GeSiO4 (Cmmm) (+1% biaxial strain in the (100) plane) was studied in GGA-PBEsol (remark: without LO-TO splitting), where its highest phonon wavenumber at q = 0 (without LO–TO splitting) equals 853 cm^-1. Within GGA-PBE, ZrHfCN (P4/mmm) (P = 1.5 GPa) (remark: without LO-TO splitting) is found to have a highest phonon wavenumber at q = 0 (without LO–TO splitting) of 543 cm^-1.